Simulation summary

## one-third dissociated H₂S monolayer on zinc-blende ZnS(110) (one molecule per surface Zn, fragments SH and H), band of the S-H stretch of hydrogen-bonded SH2 bonded to Zn (the lower in wavenumber of 2 such; one mode per cell), simulation cell of 1.2 nm²
r2SCAN+rVV10 results
remark: rough for a hydrogen-bonded group
anharmonic wavenumber (Morse estimate): 1879 cm-1

## the reaction CH3OH* → CH3O* + H* on Ir(211) precovered with 9.1 CO per nm², 1.09 nm² cell
harmonic transition-state theory on RPBE//rev-vdW-DF2 results
log10 of the backward rate constant in s⁻¹ (300 °C, per site at unit coverages): 11.0